At the r2SCAN meta-GGA level, Cs2Pb2Cl5F [Amm2] (remark: doubtful: it includes the strain energy of another functional's geometry) shows an energy of mixing ΔE_mix (reference states: CsPbF₃ and CsPbCl₃, both in space group Amm2) of -2.009 meV per atom.
At the DFT (PBEsol) level, AlN(101̄0) surface (5.4 Å film) (remark: doubtful: it includes the strain energy of another functional's geometry) shows a surface energy of 2.12 J/m².
According to DFT (PBEsol), SnSiGe₂ [Pmn2₁] has a unit-cell parameter a of 4.106 Å, a unit-cell edge length b of 8.237 Å, a c of 5.816 Å, a theoretical density of 4.931 g/cm^3, a mean distance to the closest neighbouring atom of 2.449 Å and a closest contact distance among atoms other than hydrogen of 2.391 Å.
At the PBE+D3(BJ) level, a sheet of Mo2S2SeTe [Pm] (1 layer) shows a formation energy per atom of -0.60 eV per atom.
According to PBE+D3, an isolated sheet of β-PbO [Pbcm] (1 layer) has an ionization potential (IP) of 4.65 eV.
At the DFT (PBE) level, NiAl₄(101̄1) surface [R3̄m] (9.8 Å film) shows a mean distance to the closest neighbouring atom of 2.511 Å, a film thickness (nucleus to nucleus) of 8.754 Å and a minimum nearest-neighbour distance of 2.379 Å.
According to PET-OMAD-S (machine-learned potential), a neutral Al_Zr center (next to 12 Al, 1 Sr and 3 Zr) in SrCaZr₂Al₈ [Cm] (36-atom cell, from the pure elements) has a defect formation energy of 1.94 eV.
According to PET-OMat-S (machine-learned potential), ZnSiPAs [R3m] has an elastic modulus C44 of 36.24 GPa, a ν (Hill average) of 0.246, a polycrystalline longitudinal elastic wave velocity vl of 5.532 km/s, a transverse sound velocity vt of the polycrystalline aggregate of 3.209 km/s and a Debye temperature from elastic wave velocities of 383.8 K.
At the DFT (PBEsol) level, SrCaH₄(010) surface [Pmc2₁] (13.9 Å film) shows a surface energy of 0.70 J/m².
According to DFT (PBE), Li₂SrPbN₂ [Fmmm] (remark: doubtful: the cell and its end members may not have kept one structure) has an energy of mixing ΔE_mix (reference states: LiSrN and LiPbN, both in space group P42/mmc) of -19.82 meV per atom.
According to WC, a neutral V_N center (next to 3 Si) in Hf₃Si₃N₈ [R3] (28-atom cell, from the pure elements) (remark: doubtful: it includes the strain energy of another functional's geometry) has a defect formation energy of 4.52 eV.
At the DFT (PBE) level, TiNbSi₄(010) surface [Amm2] (5.3 Å film) shows an electronic DOS in a window of about ±0.2 eV centered on the Fermi energy of 0.650 states/eV per atom.
According to DFT (PBE), a Br_S center in a sheet of MoSTe (1 in 12) (remark: doubtful) has a substitutional energy of 1.00 eV.
According to SevenNet-0 (machine-learned potential), Ge₂Sb₂Te₅ [Cm] has an average volume per atom of 32.6 Å³/atom.
At the DFT (PBEsol) level, a F_O center (site 3 of 6) in CuZnO₂ [P3m1] (1 in 18) shows a substitutional energy of -1.14 eV.
At the DFT (PBEsol) level, a thin (110)-oriented layer of InAs (about 11 Å thick) shows an ionization potential (IP) of 4.86 eV.